HSE12s run on tetragonal SrAcFeO4 [I4mm, tetragonal], Sn replacing Fe, 1 out of 5 finished: total spin moment ms of the cell = 19 μ_B, largest local magnetic moment (spin contribution) = 4.090 μ_B
HSE06 hybrid DFT run on tetragonal Hf4TiN5 [I4/m, tetragonal], (100)-oriented surface, 3.5 Å thick film finished: near-Fermi-level density of states (DOS, window half-width ≈ 0.2 eV) = 0.355 states/eV per atom
HSE12 run on orthorhombic ZrAgZnSn [Pmmm, orthorhombic], Ta replacing Zr, 1 out of 8 finished: near-Fermi-level density of states (DOS, window half-width ≈ 0.4 eV) = 0.267 states/eV per atom
r2SCAN meta-GGA run on Tl3TeO3F3 [R3], Zn substituting for Tl (next to 3 F and 3 O), 1 in 9 finished: length of lattice vector a = 6.104 Å, c lattice constant = 17.07 Å, average distance from the dopant site to its 6 nearest neighbors = 2.671 Å, relative variation of the volume per atom = -3.989 %